amorphous SiO2 with 2.1 OSiMe3 and 2.1 OH per nm², etch step (*O)3Si(OH) + HF(g) + HF(g) → (*O)3SiF + HF(g) + H2O(g) (HF replacing OH, with a second HF as the proton's relay), at the Si that starts bonded to O at 1.60, O at 1.61, O at 1.62 and O at 1.65 Å, whose 1.62 Å bond breaks, 1.45 nm² cell
functional: r2SCAN+rVV10
remark: one patch of a glass that a learned potential made; one site of one small amorphous model
length of the new Si-F bond in the product: 1.58 Å